DFT results

According to r2SCAN ΔSCF on r2SCAN+rVV10 geometries, a surface O atom (bonded to Hf, and to Hf of the adsorbate; 0.1 Å above the adsorbate-free surface's top heavy atom) beside reacted Hf(NEt2)4 (turned into C16H41HfN4 (with H from the slab, on O)) on HfO2(-111) (monoclinic, hydroxylated, 2.3 terminal OH nm⁻² + 2.3 bridging OH nm⁻²) (0.57 nm⁻² coverage) (remark: its lab check passed, but had no case like this; other products may be lower) has an O 1s BE (vs. E_vac of the adsorbate-free surface, one-point calibration to experiment) of 533.96 eV, a XPS chemical shift of O 1s from the substrate component of -1.24 eV, an O 1s CLS in the initial-state approximation, relative to the substrate peak of -1.21 eV and a screening component of the substrate-referenced oxygen 1s binding-energy shift of -0.03 eV.